Simulation summary

amorphous InGaZnO4 with 6.9 OH/nm², reaction OH* + aniline → NHPh* + H2O, 1.16 nm² periodic slab model; optB88-vdW//r²SCAN+rVV10 (remark: r2SCAN+rVV10 missed its lab check on barriers; one patch of a glass that a learned potential made; the slab has a lower form); transition-state energy relative to the adsorbed state 0.60 eV; transition-state level, with the zero of energy at the separated reactants -0.56 eV